Calculated properties

r2SCAN predicts that a (11-20)-oriented surface of hexagonal SrAuAg intermetallic (P-6m2, hexagonal) (11.8 Å film) has an average nearest-neighbor distance of 2.916 Å, a film thickness (nucleus to nucleus) of 9.684 Å and a min. internuclear distance of 2.712 Å.
PET-OMat-S (machine-learned potential) gives a (0001)-oriented surface of hexagonal Ni2Sn3 intermetallic (P63/mmc, hexagonal) (18.5 Å film) an E_surf of 0.75 J/m2.
MS-PBEl predicts that a neutral native O interstitial (O_i) in orthorhombic Zr4CO (Pnc2, orthorhombic) (24-atom cell, from the pure elements) (remark: doubtful: it includes the strain energy of another functional's geometry) has a defect formation enthalpy ΔH_f of -4.99 eV.
MS-B86bl predicts that orthorhombic BaTeSe (Imm2, orthorhombic) (remark: doubtful: it includes the strain energy of another functional's geometry) has an enthalpy of formation of -1.34 eV/atom.